Calculated properties

At the r²SCAN-L level, Be substituting for Si in Mg2SiO4 (P-3m1) (1 in 6) (remark: doubtful: it includes the strain energy of another functional's geometry) shows a ΔE_sub of 5.82 eV.
According to r²SCAN+rVV10, Ba3Hf3As2P4 (P-1, No. 2) has a near-Fermi-level density of states (DOS, window half-width ≈ 0.4 eV) of 0.157 states/eV per atom and a ΔE_mix vs. R-3m BaHfAs2 and R-3m BaHfP2 of 2.226 meV atom⁻¹.
At the DFT-PBEsol level, the neutral V_Fe defect in MoFe4 (I4/m, No. 87) (25-atom cell, Mo-rich) shows a formation energy E_f of 2.33 eV.
According to MS1, the Zn_Ni defect (4-fold site) in AuNi5Te8 (I-4m2, No. 119) (1 in 10) has a near-Fermi-level density of states (DOS, window half-width ≈ 0.4 eV) of 0.587 states/eV per atom.
At the hybrid DFT (HSE06) level, the (11-20) surface of La6Co2Pd (P-31m) (10.4 Å film) (remark: doubtful: it includes the strain energy of another functional's geometry) shows a surface energy of 0.78 J/m².
At the DFT-PBEsol level, the neutral B_i defect in Au4In10Bi (P-1, No. 2) (30-atom cell, from the pure elements) shows a formation energy E_f of 2.51 eV.
According to PET-OMat-S+D3(BJ) (machine-learned potential), Ti2Pt2GaSb (I-42d, No. 122) has a frequency of the lowest Γ-point optical mode (negative values denote imaginary frequencies) of 90.92 cm⁻¹.
According to DFT (r2SCAN), Cu2HgSiSSe3(010) (Cm, No. 8) (12.0 Å film) has an electron affinity χ of 4.80 eV.
At the DFT (LDA) level, In substituting for Tl in LuTlS2 (R-3m) (1 in 7) shows a calculated widest gap in the density of states around EF of 0.980 eV and a calculated E_LUMO − E_HOMO of 0.980 eV.
According to revTPSS, the (100) surface of KAuTe2 (P4/mbm) (8.0 Å film) (remark: doubtful: it includes the strain energy of another functional's geometry) has a surface energy of 0.12 J/m².
At the DFT (r2SCAN) level, NiAu(100) (P4/nmm, No. 129) (11.3 Å film) shows a surface energy of 1.41 J/m².
According to HSE12, Sc5FeZn4(110) (P4/mmm, No. 123) (4.6 Å film) has a near-Fermi-level density of states (DOS, window half-width ≈ 0.2 eV) of 0.700 states/eV per atom.